Calculated properties

When defect complex V_O + 2 H near the heterointerface of an amorphous HfO2 film on amorphous InGaZn4O7 (6.7 Å into the a-InGaZn4O7 from interface 1) is calculated with DFT-r2SCAN (remark: one site in one model; a lower structure may be missing; the passivant doesn't stay bonded at the defect; includes a wider rearrangement of the stack; not checked against measurements), the E_b relative to 2 free H atoms (positive if bound), E_F at the VBM of a-InGaZn4O7 is 7.63 eV, the E_B (positive = exothermic binding) from 2 atomic H, midgap E_F in a-InGaZn4O7 is 6.31 eV and the E_b relative to 2 free H atoms (positive if bound), E_F at the CBM of a-InGaZn4O7 is 4.99 eV.

We ran DFT-HSE06 on defect complex V_O + 2 H near the heterointerface of an amorphous Al2O3 film on amorphous SiO2 (1.2 Å into the a-Al2O3 from interface 1) (remark: one site in one model; the defect moves or rebonds away from this site; not checked against measurements) and found that its E_B (positive = exothermic binding) from 2 atomic H, same charge +1 on both sides of the reaction is 3.82 eV.

We ran HISS on a vacant Ga site holding 2 added H near the interface between amorphous HfO2 and the amorphous InGa3Zn2O8 beneath it (3.0 Å into the a-InGa3Zn2O8 from interface 1) (remark: one site in one model; the defect moves or rebonds away from this site; includes a wider rearrangement of the stack; the passivant doesn't stay bonded at the defect; an unsure charge correction; not checked against measurements) and found that its E_B (positive = exothermic binding) from 2 atomic H, same charge +2 on both sides of the reaction is 9.91 eV, its E_B (positive = exothermic binding) from 2 atomic H, same charge +1 on both sides of the reaction is 8.88 eV and its E_b relative to 2 free H atoms (positive if bound), E_F at the VBM of a-InGa3Zn2O8 is 9.63 eV.

We ran DFT-HSE06 on an O vacancy with added 2 H near the interface of SiO2 on the polar faces of 4H-SiC (0.9 Å inside the amorphous SiO2 layer from interface 1, which it forms with the Si face ((0001)) of 4H-SiC) (remark: one site in one model; the passivant doesn't stay bonded at the defect; not checked against measurements) and found that its E_B (positive = exothermic binding) from 2 atomic H, same charge +2 on both sides of the reaction is 6.06 eV and its binding energy (positive if bound) relative to 2 free H atoms (Fermi level at the VBM of 4H-SiC) is 6.06 eV.

When an O vacancy with added 2 H near the interface of amorphous Al2O3 on amorphous In3GaZn2O8 (5.2 Å into the amorphous Al2O3 from interface 1) is calculated with HISS (remark: one site in one model; a nearby site is lower; a lower state of another sort isn't counted; a lower structure may be missing; not checked against measurements), the E_B (positive = exothermic binding) from 2 atomic H, same charge +2 on both sides of the reaction is 5.33 eV and the E_b relative to 2 free H atoms (positive if bound), E_F at the CBM of a-In3GaZn2O8 is 5.33 eV.

We ran DFT-HSE06 on defect complex V_O + 2 H near the heterointerface of an amorphous Al2O3 film on amorphous InGa3Zn2O8 (1.1 Å into the a-InGa3Zn2O8 from interface 1) (remark: one site in one model; a lower structure may be missing; includes a wider rearrangement of the stack; not checked against measurements) and found that its E_B (positive = exothermic binding) from 2 atomic H, same charge +2 on both sides of the reaction is 5.13 eV and its E_b relative to 2 free H atoms (positive if bound), E_F at the CBM of a-InGa3Zn2O8 is 5.13 eV.

We ran HISS on defect complex V_O + 2 H near the heterointerface of an amorphous HfO2 film on amorphous In2O3 (1.3 Å into the a-In2O3 from interface 1) (remark: one site in one model; a nearby site is lower; a lower state of another sort isn't counted; a lower structure may be missing; the passivant doesn't stay bonded at the defect; not checked against measurements) and found that its E_b relative to 2 free H atoms (positive if bound), E_F at the VBM of a-In2O3 is 10.64 eV, its E_B (positive = exothermic binding) from 2 atomic H, midgap E_F in a-In2O3 is 7.68 eV and its E_b relative to 2 free H atoms (positive if bound), E_F at the CBM of a-In2O3 is 4.71 eV.

We ran DFT-HSE06 on a vacant Ga site holding 2 added H near the interface between amorphous SiO2 and the amorphous InGaZnO4 beneath it (2.6 Å into the a-InGaZnO4 from interface 1) (remark: one site in one model; not checked against measurements) and found that its E_B (positive = exothermic binding) from 2 atomic H, same charge 0 on both sides of the reaction is 8.90 eV.

When a vacant O site with 2 hydrogen atoms introduced, located close to where amorphous Al2O3 meets the (001) face of bixbyite In2O3 (at a depth of 0.0 Å from interface 1 in bixbyite In2O3) is calculated with DFT-HSE06 (remark: one site in one model; the passivant doesn't stay bonded at the defect; a nearby site is lower; a lower state of another sort isn't counted; its depth differs with its charge; not checked against measurements), the binding energy (positive if bound) relative to 2 free H atoms (Fermi level at the VBM of bixbyite In2O3) is 8.79 eV and the binding energy (positive if bound) relative to 2 free H atoms (Fermi level at mid-gap of bixbyite In2O3) is 6.19 eV.

We ran DFT-r2SCAN on defect complex V_O + 2 H near the heterointerface of an amorphous Al2O3 film on amorphous InGaZnO4 (2.0 Å into the a-Al2O3 from interface 1) (remark: one site in one model; a lower structure may be missing; not checked against measurements) and found that its E_B (positive = exothermic binding) from 2 atomic H, same charge +2 on both sides of the reaction is 5.08 eV.

When a Se vacancy with added 2 H near the interface of amorphous HfO2 on monolayer WSe2 (distance to interface 1 = 1.6 Å, in 1L-WSe2) is calculated with HISS (remark: one site in one model; not checked against measurements), the E_B (positive = exothermic binding) from 2 atomic H, same charge 0 on both sides of the reaction is 5.12 eV, the E_B (positive = exothermic binding) from 2 atomic H, same charge -1 on both sides of the reaction is 5.16 eV, the E_B (positive = exothermic binding) from 2 atomic H, same charge -2 on both sides of the reaction is 5.01 eV, the binding energy (positive if bound) relative to 2 free H atoms (Fermi level at the VBM of monolayer WSe2) is 6.24 eV, the binding energy (positive if bound) relative to 2 free H atoms (Fermi level at mid-gap of monolayer WSe2) is 5.12 eV and the binding energy (positive if bound) relative to 2 free H atoms (Fermi level at the CBM of monolayer WSe2) is 5.08 eV.

When V_O + 2 H near the m-HfO2(001)/a-SiO2 interface (at a depth of 1.5 Å in monoclinic HfO2 from interface 1) is calculated with DFT-r2SCAN (remark: one site in one model; the passivant doesn't stay bonded at the defect; includes a wider rearrangement of the stack; its depth differs with its charge; not checked against measurements), the binding energy (positive if bound) relative to 2 free H atoms (Fermi level at the VBM of monoclinic HfO2) is 9.05 eV.